Calculated properties

Crystal; Space group; Case; Functional; Bader charge of Mn [e]; Shortest Mn-N distance [Å]; Magnetic moment of Mn [μB]; Expansion normal to the sheet [Å]
TiN; Fm-3m; cleavage through a sheet of Mn on Ti sites in the (100) plane, 2.79 Mn per nm² or 1 per 4 primitive cells of the plane, neutral cell, cut between atomic planes 2.12 Å apart, with Ti and N outermost on both sides, with Mn in the crystal before cleaving; DFT (r2SCAN); 1.35; 2.147; 3.91; 0.05